Crystal  Space group  Case  Method  Remark  Result
hexagonal cadmium telluride  -  vanadium on the cadmium site, 1 of 18 replaced  r2SCAN+rVV10  doubtful: it includes the strain energy of another functional's geometry  ΔE_sub 1.09 eV
Al3 Ru4 W1  I4/mmm  -  r2SCAN  -  near-Fermi-level density of states (DOS, window half-width ≈ 0.2 eV) 0.298 states/eV per atom
Nb1 Ti2  I4/mmm  (001) surface, 17.5 Å slab  HSE06  -  work function 3.33 eV
Ca1 In2 Ir4 Sn4  I-42m  (001) surface, 14.5 Å slab  optB88-vdW  doubtful: it includes the strain energy of another functional's geometry  specific surface energy 1.43 J/m²
Cs1 Cu5 Se3  Pmma  (100) surface, 9.9 Å slab  r2SCAN  -  IP 4.10 eV
Ir2Co  I4/mmm  (101) surface, 10.3 Å film  PBEsol  -  magnetic moment 0.47 μ_B/atom
ordered Cs0.5Rb0.5SrCl3  Cmmm  -  TPSS  -  formation energy from the elements -2.35 eV atom⁻¹
Sc4IrCu2Zn  R-3m  neutral Sc vacancy (14-fold site), 32-atom cell  PBEsol  -  near-Fermi-level density of states (DOS, window half-width ≈ 0.4 eV) 0.686 states/eV per atom
Ca2Pd2In3  C2/m  (100) surface, 9.5 Å film  PET-OMat-S (machine-learned potential)  -  specific surface energy 0.71 J/m²
Mg3 O7 Zn4  C2  neutral O_i center, calculated in a cell of 28 atoms  HSE06  -  theoretical largest energy gap near the Fermi level 3.649 eV; theoretical HOMO-LUMO gap 3.649 eV
ordered Ga0.5Al0.25In0.25Te0.25Se0.25S0.5  Cm  -  rev-vdW-DF2  -  hole effective mass mh* harmonically averaged over directions 0.336 m_e; ΔE_mix vs. P3m1 Ga2AlInSe2S2 and P3m1 Ga2AlInTe2S2 1.845 meV/atom
MoPt6Ni5  Immm  (001) surface, 5.7 Å film  EAM (force field)  -  specific surface energy 2.35 J/m²